{"formula": "SiH₃SiH₂ on Cl/Ir(111) at an Cl precoverage of 7.8 atoms/nm²", "case": "supercell area of 1.03 nm²", "xc": "rev-vdW-DF2", "remark": "a bond is so stretched that an adsorbate may be little more than its pieces; the search may have missed a lower arrangement of the layer", "Bader charge on the adsorbate (net) [e]": 2.19, "adsorption-induced work function change [eV]": -0.34, "highest harmonic wavenumber of the adsorbate [1/cm]": 2203}
{"formula": "otherwise bare InAs(110)", "case": "reaction H2(g) + CH3* → H* + CH4(g) (exchange with a surface group; the molecule's H atom bonds to the surface group's C atom, and the rest of the molecule stays on the surface) at a surface In atom, adjacent As-H group, surface supercell of 1.57 nm²", "xc": "r²SCAN+rVV10", "q_Bader of the reacting In atom at the TS [e]": 0.93, "q_Bader of the reacting C atom at the TS [e]": -0.40}
{"formula": "antiparallel bilayer of CdI₂-type ZnBr₂ on SnS₂ with AbC AcB stacking", "case": "stacking written from the bottom layer up, anion sites capitalized, lattice mismatch fully accommodated by strain", "xc": "optB86b-vdW", "remark": "not checked against measurements; sensitive to the choice of valence shells", "interlayer distance between facing atomic planes [Å]": 3.126}
{"formula": "V_Si near the Si₃N₄/Si(111) interface", "case": "1.7 Å into the Si from interface 1, Si coordination 4", "xc": "HISS", "remark": "one site in one model; a metastable level in HSE06; the defect moves or rebonds away from this site; the same calculation in HSE06 missed its lab check", "thermodynamic charge-state transition energy (+2/+1) from the top of the silicon valence band [eV]": 0.23}
{"formula": "SiH3(NiPr2) adsorbed on hydroxylated β-Ga2O3(010), with 5.8 terminal OH and 5.8 bridging OH per nm²", "case": "coverage 0.73 per nm², intact", "xc": "r²SCAN+rVV10", "surface deformation energy [eV]": 0.05, "deformation energy of the adsorbate [eV]": 0.07, "interaction energy of the deformed adsorbate and surface [eV]": -1.02, "E_ads,nl (nonlocal dispersion part of the adsorption energy) [eV]": -0.49}
{"formula": "near-interfacial In vacancy in the Al₂O₃/In₀.₅Ga₀.₅As(001) heterostructure (As-terminated substrate)", "case": "d = 5.4 Å from interface 2 into In₀.₅Ga₀.₅As, bottom As-terminated (001) face of In₀.₅Ga₀.₅As facing Al₂O₃, 4-fold As coordination", "xc": "DFT-HSE06", "remark": "one site in one model; this method missed its lab check", "isotropic hyperfine coupling constant A_iso of the 75As nucleus with the most spin density, charge state 0 [MHz]": 429.9}
{"formula": "amorphous In-Zn oxide (In:Zn = 2:1)", "case": "O atom (bonded to 1 In and 2 Zn at 1.91 to 2.14 Å), defect-free, quenched sample 3", "xc": "HSE06 on r²SCAN geometries", "remark": "such values missed their lab check; a learned potential made the glass", "C_Q(¹⁷O) [MHz]": 2.57}
{"formula": "2H-WSe2 (P63/mmc) with Sn on 4.17% of the W sites (6.7×10²⁰ cm⁻³)", "case": "bulk layered crystal, periodic array of neutral dopants, at the undoped r2SCAN+rVV10 lattice, site symmetry -6m2, no spin-orbit coupling", "xc": "LAK on r²SCAN+rVV10 geometries", "remark": "not checked against measurements; another form is close in energy, and other methods may prefer it", "total spin moment per impurity [μ_B]": 2, "Sn local moment [μ_B]": 0.01, "moment carried by the atoms neighbouring tin [μ_B]": 0.03}
{"formula": "an extra La atom in amorphous WO3", "case": "charge +3, Fermi level at mid-gap, mean over cells' lowest sites", "xc": "DD-PBE0 on r²SCAN geometries", "remark": "not checked against measurements; a learned potential made the glass; the glass settled further in some cells", "solution energy relative to a free La atom [eV]": -16.07}
{"formula": "gas-phase protolysis Al(CH3CH(CH3)O)(CH3)2 + CH3C(O)OH → Al(CH3CH(CH3)O)(CH3C(O)O)(CH3) + CH4", "xc": "r²SCAN-D4//ωB97X-D3(BJ)", "remark": "the same calculation in ωB97M-V missed its lab check on activation energies", "ΔH‡(298 K) relative to separated reactants on the singlet surface [kJ mol⁻¹]": -93.3}
{"formula": "Si(001)-(2×1):H surface", "case": "band of the rock of SiH2 bonded to two Si (one mode per cell) at the reacting site before the step H* + H* → H2(g) (with one atom from each of two neighbouring top atoms that aren't dimerised (SiH-H and SiH-H); each site atom also has an outer H), 2.4 nm² surface cell", "xc": "DFT-PBEsol", "remark": "not checked against measurements; less sure, as it couples to atoms that were held", "infrared band strength per cell for out-of-plane polarisation [km/mol]": 0.0}
{"formula": "Si₄O₅N₂ on (001)-oriented Si", "case": "O atom (bonded to 2 Si at 1.65 to 1.67 Å with an angle of 170°; 1.4 Å from the defect's centre; 2.5 Å into the amorphous Si4O5N2 from the interface) at an O vacancy with added F (charge 0; spin moment 1 μB; 2.1 Å into the amorphous Si4O5N2 from the interface) in a stack", "xc": "r²SCAN ΔSCF on HSE06 geometries", "remark": "atoms' shifts narrowly missed their lab check; one small model of the interface; the mean of any spin-split line", "ΔBE(O 1s) vs. the interior mean of defect-free amorphous Si₄O₅N₂ [eV]": 0.33}